the product complex of the gas-phase protolysis TaCp(CO)4 + CH3OH → Ta(CH3O)(CO)4 + CpH (spin multiplicity 1) was studied in PBE0-D3(BJ)//ωB97X-D3(BJ) (remark: not checked against measurements), where its enthalpy at 298 K relative to the separated reactants equals 84.8 kJ/mol. Within optB88-vdW//rev-vdW-DF2, adsorbed Cl atom on δ-phase Ni2Si(100) (setting b < a < c) with Ni termination and a precoverage of 15.3 Si per nm² (slab cell with a surface area of 1.05 nm²) (remark: the same calculation in rev-vdW-DF2 missed its lab check on clean surfaces) is found to have an adsorption energy (negative if bound) of -3.58 eV and a change in adsorption energy from the clean surface (positive if weaker) of -0.07 eV. An In atom (bonded to 6 O; 2.53 Å from the defect) at interstitial H (charge +1; as a hydroxyl; nearest metals Zn at 2.3 Å, In at 2.5 Å, In at 2.6 Å, In at 2.8 Å and In at 2.9 Å) in indium zinc oxide (amorphous, 1 In per 2 Zn) was studied in r2SCAN (remark: not checked against measurements; a learned potential made the glass; without the cell's charged background, about 0.2 eV higher per unit of positive charge; with the core hole its sign may differ), where its initial-state In 1s binding-energy shift (relative to its element's mean in the defect-free film) equals -0.10 eV and its initial-state In 1s binding-energy shift (relative to the same atom without the defect) equals -0.08 eV. Within PBEsol ΔSCF on r2SCAN+rVV10 geometries, a Cl atom (in CH2AlCl; bonded to Al) of reacted AlMe2Cl (split into CH2AlCl (on C), CH3 (on C) and H (on C)) on clean diamond(100) in the symmetric-dimer (2×1) structure (0.99 nm⁻² coverage) (remark: its lab check passed, but had no case like this; other products may be lower) is found to have a core-level Cl 2p3/2 binding energy (from the vacuum level of the adsorbate-free surface, calibrated to one measured line) of 205.20 eV. Within LAK on r2SCAN geometries, an O atom (bonded to 2 Ga and 1 Zn; 3.33 Å from the defect) at an O vacancy holding two H (charge +2; as one H on metal and a hydroxyl; the missing O was bonded to 2 Ga and 1 Zn; nearest metals Ga at 1.5 Å, Zn at 2.4 Å, Ga at 2.5 Å, Zn at 3.1 Å and Zn at 3.3 Å) in gallium zinc oxide (amorphous, 1 Ga per 1 Zn) (remark: such values missed their lab check; a learned potential made the glass) is found to have a quadrupole coupling C_Q of ¹⁷O of -4.00 MHz. Within r2SCAN+rVV10, the band of the torsion of CH3 bonded to N (4 modes per cell) at the reacting site after the step Ti(NMe2)4 → Ti(NMe2)3* + NMe2* on Ru(0001) with hcp-site O at one-quarter-monolayer coverage in a (2×2) arrangement (1.0 nm² per periodic cell) (remark: such values missed their lab check in r2SCAN+rVV10; the product may have lower forms) is found to have a harmonic wavenumber of the band's lowest mode of 314 cm-1 and a harmonic wavenumber of the band's highest mode of 365 cm-1. Within PBEsol, the band of the Si-C stretch of CH3 bonded to Si (one mode per cell) at the reacting site after the step SiHMe3 → SiMe3* + H* on pristine Mo(110) (1.1 nm² per periodic cell) (remark: such values missed their lab check in r2SCAN+rVV10; the product may have lower forms) is found to have a harmonic wavenumber of 651 cm-1. Ba_Zr in ZrSiO4 in No. 141 was studied in r2SCAN, where its distance from the Ba atom to its nearest neighbour, O (charge -1) equals 2.34 Å, its displacement of the Ba atom from the lattice site (charge -1) equals 0.03 Å, its distance from the Ba atom to its nearest neighbour, O (charge -2) equals 2.39 Å and its displacement of the Ba atom from the lattice site (charge -2) equals 0.00 Å. A free-standing 0.44 nm thick (100) film of TaN in Fm-3m (2 atomic layers) was studied in PBEsol on rescaled r2SCAN geometries (remark: this method missed its lab check on elements' work functions), where its work function equals 3.47 eV. Si–C bond breaking by OH⁻ ions in aqueous solution for SiF3–CH2NH2, a cluster model of an unexposed or plasma-treated low-k dielectric film (3 additional explicit water molecules, 1 M etchant, associative pathway, not the lowest path found) was studied in LC-ωPBE-D3(BJ)/SMD//B3LYP-D4 (remark: this method missed its lab check), where its Gibbs energy barrier at 25 °C (largest rise from the reactants or any minimum reached first) equals 139.5 kJ/mol. Within r2SCAN ΔSCF, Sr on La's site next to interstitial H in hexagonal La2O3 in P-3m1 (charge 0, atom: Sr with 7 O at 2.35 to 2.97 Å and 1 H at 2.36 Å, part of the defect) (remark: such values missed their lab check, which had only other elements) is found to have a core-level Sr 3d binding-energy shift (relative to Sr on La's site at charge -1) of 0.11 eV, an initial-state part of the Sr 3d shift (relative to Sr on La's site at charge -1) of 0.14 eV and a final-state (screening) part of the Sr 3d shift (relative to Sr on La's site at charge -1) of -0.03 eV. The reaction Ga-O-H* + SiH3(NiPr2) → Ga-O-SiH3* + HNiPr2 (next cycle's ligand exchange; following O-H* + GaMe3 → O-GaMe2* + CH4 and then O-GaMe2* + H2O → O-GaMe(OH)* + CH4 and then O-GaMe(OH)* + H2O → O-Ga(OH)2* + CH4; the grafted Ga is bonded to one O and one OH of the surface) on (101) surface of α-cristobalite SiO2 with 4.9 Q³ silanols per nm² (A_cell = 1.63 nm²) was studied in HSE06-D3(BJ)//r2SCAN+rVV10 with a ωB97M-V cluster correction (remark: r2SCAN+rVV10 missed its lab check on barriers; a barrierless path may exist; the reference surface relaxed to a lower form; the starting fragment isn't quite the equation's), where its activation barrier (from an intermediate) equals 0.86 eV, its transition-state energy (relative to the separated reactants) equals -0.17 eV, its reverse barrier (from the adsorbed products) equals 0.90 eV and its overall barrier (largest rise from any state to a later one, desorption included) equals 0.86 eV. the product complex of the gas-phase ligand exchange SiCl3CH2CH3 + Zn(C2H5)2 → SiCl2(CH2CH3)2 + Zn(C2H5)Cl (singlet) was studied in PW6B95-D3(BJ)//ωB97X-D3(BJ) (remark: not checked against measurements), where its enthalpy at 298 K relative to the separated reactants equals -115.6 kJ/mol. Within RPBE ΔSCF on r2SCAN+rVV10 geometries, an F atom (bonded to P; one of 3 alike) of intact adsorbed PF3 on bare Cu(111) (coverage 1.14 per nm²) (remark: its lab check passed, but had no case like this) is found to have a core-level F 1s binding energy (from the Fermi level, calibrated to one measured line) of 687.01 eV. Pt on Si's site in Si2CN4 in Aea2 was studied in DD-RSH-CAM, where its zero phonon line (hole capture at charge -2) equals 4.14 eV, its relaxation energy (hole capture at charge -2) equals 0.83 eV, its mean phonon energy (hole capture at charge -2) equals 98 meV, its classical barrier to nonradiative capture (hole capture at charge -2) equals 3.29 eV, its emission peak if radiative (hole capture at charge -2) equals 3.31 eV and its emission width at 300 K (hole capture at charge -2) equals 0.69 eV. SiH2I2* → SiH2I* + I* over Si-terminated tetragonal WSi2(112) in the presence of 4.8 CH3 per nm² (slab cell with a surface area of 1.24 nm²) was studied in r2SCAN+rVV10//rev-vdW-DF2 (remark: the same calculation in rev-vdW-DF2 missed its lab check on clean surfaces' barriers; the barrier may be too high, as the path starts above the reactants' lowest state; the surface itself rearranges; the layer rearranges into a higher form than its reference, and a lower one may exist), where its activation barrier from the adsorbed reactant equals 1.43 eV and its energy of the transition state relative to the gas-phase reactant equals 1.07 eV. wurtzite ZnO with Be on 8.33% of the cation sites ((0001) film at +2% biaxial strain, one quasi-random Zn44Be4O48 cell, lowest unconstrained path found for polarization reversal in 48 formula units) was studied in r2SCAN (remark: not checked against measurements), where its switching barrier equals 50.2 meV per formula unit. Within HSE06-D3(BJ) on r2SCAN+rVV10 geometries, the midway stacking between AbC AbC and AbC BcA of parallel MgCl2 on SnS2 (atomic planes listed from the bottom, A/B/C for anions, layers strained to share one in-plane unit cell) (remark: not checked against measurements) is found to have an electrostatic potential step (vacuum above minus below) of 62.2 mV. Within r2SCAN with HSE06 band edges, P_Ti in rhombohedral BaTiO3 in No. 160 (μ_i = μ_i(pure element) for every species) (remark: not checked against measurements) is found to have a formation energy with Fermi level in mid gap of 2.98 eV and a most stable charge with Fermi level in mid gap of 1 e. Within r2SCAN ΔSCF on r2SCAN+rVV10 geometries, a C atom (in C5H9N2, which has no bond to the surface; bonded to H and 2 N) of reacted 1,3-dimethylimidazol-2-ylidene (turned into C5H9N2 (with H from the slab, with no bond to the surface)) on hydroxyl-covered anatase TiO2(001) with a terminal OH density of 4.7 × 10¹⁴ cm⁻² (0.78 nm⁻² coverage) (remark: the real surface's full reconstruction is left out; other products may be lower) is found to have a core-level C 1s binding energy (from the vacuum level of the adsorbate-free surface, calibrated to one measured line) of 293.44 eV. An O atom (bonded to 2 In and 1 Ga; 2.52 Å from the defect) at interstitial H (charge +1; as a hydroxyl; nearest metals Ga at 2.6 Å, In at 2.7 Å, In at 2.8 Å, In at 2.8 Å and Ga at 3.1 Å) in indium gallium oxide (amorphous, 2 In per 1 Ga) was studied in HSE06 on r2SCAN geometries (remark: such values missed their lab check; a learned potential made the glass), where its quadrupole coupling C_Q of ¹⁷O equals 5.43 MHz. Within r2SCAN with HSE06 band edges, Mn_i in zircon-type HfSiO4 (remark: a lower state may be missing; such peaks were too low in GaN) is found to have an emission peak if radiative (hole capture at charge +1) of 3.18 eV. an Ti atom dissolved interstitially in amorphous Al2O3 (in charge state +2, E_F = (E_VBM + E_CBM)/2, averaged over the most favourable site per cell) was studied in DD-PBE0 on r2SCAN geometries (remark: not checked against measurements; a learned potential made the glass), where its solution energy (against a free Ti atom) equals -6.26 eV. Within r2SCAN on HSE06 geometries, Sc on Zr's site next to Sc on Zr's site in monoclinic ZrO2 in P21/c (charge -1, spin 1/2, about C1 symmetry, nucleus: O with 2 Zr at 2.02 to 2.13 Å and 1 Sc at 2.06 Å, 2.79 Å from the atom with the most spin) (remark: this charge is never the stable one) is found to have a quadrupole coupling eQVzz/h of ¹⁷O of 0.71 MHz and a net spin on the atom (in its Voronoi cell) of 0.038 electrons. A Si_Hf-Ti_Hf pair in polar orthorhombic HfO2 in No. 29 (charge +1, spin 1/2, about C1 symmetry, nucleus: O with 1 Si at 1.86 Å and 2 Hf at 2.08 to 2.21 Å, 2.27 Å from the atom with the most spin) was studied in HSE06 (remark: a lower, rearranged state exists; the electron may be partly the host's own), where its isotropic ¹⁷O hyperfine coupling a equals -42.2 MHz, its axial ¹⁷O hyperfine coupling b (A∥ = a + 2b) equals -36.0 MHz, its quadrupole coupling eQVzz/h of ¹⁷O equals -2.81 MHz, its field-gradient asymmetry η equals 0.54, its net spin on the atom (in its Voronoi cell) equals 0.211 electrons and its net s spin on the atom (in its PAW sphere) equals 0.007 electrons. Mg on Al's site next to Si on Al's site in α-Al2O3 in R-3c (in its lowest form at each charge) was studied in HSE06 (remark: the supercell may bias an open shell's anisotropy; not checked against measurements), where its slope of the formation energy with tensile biaxial strain in the (001) plane (charge +1, Fermi level at the valence band top) equals 1 meV/%, its slope of the formation energy with tensile strain under uniaxial stress along [100] (charge +1, Fermi level at the valence band top, minimum over orientations) equals -3 meV/% and its slope of the formation energy with tensile strain under uniaxial stress along [100] (charge +1, Fermi level at the valence band top, maximum over orientations) equals 7 meV/%. Within rev-vdW-DF2, the reaction Hf(N(CH3)2)3(NH)* + H* → Hf(N(CH3)2)2(NH)* + HN(CH3)2* on Hf/N-terminated HfN(100) (remark: this method missed its lab check; a much lower path may exist) is found to have an activation barrier from the separately adsorbed reactants of 2.12 eV. Cd_Al at the Sb core of the 90° Shockley partial dislocation in AlSb in No. 216 (Burgers vector 1/6⟨112⟩, line along ⟨110⟩, glide plane (111), core structure: glide set, with the double-period reconstruction, one defect per 17.5 Å of line) was studied in r2SCAN, where its distance from Cd to its nearest atom (at the core, charge -1) equals 2.79 Å, its Löwdin charge of Cd (at the core, charge -1) equals 1.18 e, its distance of its best site from the core's centre (charge -1) equals 0.8 Å and its excess Voronoi volume of its best site in the clean core (charge -1) equals 1.9 %. Rh(110) with subsurface interstitial H (1.6 H atoms/nm², lowest-energy site 2.15–4.3 Å below the surface) was studied in RPBE on rescaled rev-vdW-DF2 geometries, where its absorption energy (H taken from gaseous ½ H2, negative if exothermic) equals 0.42 eV. Within PBEsol on HSE06 geometries, a B_Si-Ge_Si pair in 4H-SiC (4H polytype, charge 0, spin 1/2, on the hexagonal site of Si and the hexagonal site of Si, about C1 symmetry, nucleus: Si with 4 C at 1.86 to 1.89 Å, 1.86 Å from the atom with the most spin, the higher in isotropic coupling's size of 2 such) (remark: the isotropic part lacks core polarization) is found to have an isotropic ²⁹Si hyperfine coupling a of 17.7 MHz and an axial ²⁹Si hyperfine coupling b (A∥ = a + 2b) of 0.21 MHz. A Mg_Hf-W_Hf pair in HfZrO4 in No. 7 (polar orthorhombic phase, Hf and Zr in alternate (001) planes, charge -1, spin 1/2, about C1 symmetry, nucleus: O with 1 W at 1.95 Å, 1 Zr at 2.21 Å and 1 Hf at 2.24 Å, 1.95 Å from the atom with the most spin) was studied in HSE06, where its principal ¹⁷O hyperfine value (smallest in size) equals 7.85 MHz, its principal ¹⁷O hyperfine value (middle in size) equals 10.1 MHz, its principal ¹⁷O hyperfine value (largest in size) equals -17.9 MHz and its core-polarization part of the isotropic ¹⁷O hyperfine coupling equals 4.85 MHz. Within binary-encounter-Bethe (BEB) theory on G0W0 levels//ωB97X-D3(BJ), gaseous InMe(NMe3) (name: methyl(trimethylamine)indium) (remark: not checked against measurements) is found to have an electron-impact ionization rate coefficient (Maxwellian electrons, kT = 2 eV) of 1.6e-15 m³/s, an electron-impact ionization rate coefficient (Maxwellian electrons, kT = 3 eV) of 7.9e-15 m³/s, an electron-impact ionization rate coefficient (Maxwellian electrons, kT = 5 eV) of 3.7e-14 m³/s and an electron-impact ionization rate coefficient (Maxwellian electrons, kT = 10 eV) of 1.6e-13 m³/s.